{"compound": "ZrNI", "space_group": "Cc", "method": "r2SCAN+rVV10", "energy relative to competing phases [meV/atom]": 55}
{"compound": "Mo5Re3", "space_group": "P-4m2", "method": "r2SCAN", "energy relative to competing phases [meV/atom]": 23}
{"compound": "AlICl4", "space_group": "C2/c", "method": "rev-vdW-DF2", "energy relative to competing phases [meV/atom]": 36}
{"compound": "Ni2BH", "space_group": "I4/mcm", "method": "r2SCAN", "energy relative to competing phases [meV/atom]": 114, "electronic density of states at the Fermi level N(EF) [per eV per atom]": 0.19}
{"compound": "SrMg5SbAs3", "space_group": "P3m1", "method": "r2SCAN+rVV10", "energy relative to competing phases [meV/atom]": 43, "cohesive energy of the solid [eV per atom]": 3.17}
{"compound": "LiSbTeO6", "space_group": "R3", "method": "r2SCAN", "energy relative to competing phases [meV/atom]": 17, "cohesive energy of the solid [eV per atom]": 4.03}
{"compound": "NaMg4AlP4", "space_group": "C2/m", "method": "r2SCAN", "energy relative to competing phases [meV/atom]": 47}
{"compound": "InGaBr4", "space_group": "Pnna", "method": "r2SCAN+rVV10", "energy relative to competing phases [meV/atom]": -8}
{"compound": "AuSb7Te", "space_group": "P3m1", "method": "r2SCAN", "energy relative to competing phases [meV/atom]": 43, "electronic density of states at the Fermi level N(EF) [per eV per atom]": 0.40}
{"compound": "Tc5ZnGa3Si6", "space_group": "P1", "method": "r2SCAN", "energy relative to competing phases [meV/atom]": 21}
{"compound": "Li3Cu2Be", "space_group": "C2/m", "method": "r2SCAN", "energy relative to competing phases [meV/atom]": 94, "electronic density of states at the Fermi level N(EF) [per eV per atom]": 0.33}
{"compound": "ScSbTe", "space_group": "P4/nmm", "method": "r2SCAN", "energy relative to competing phases [meV/atom]": 81, "electronic density of states at the Fermi level N(EF) [per eV per atom]": 0.18}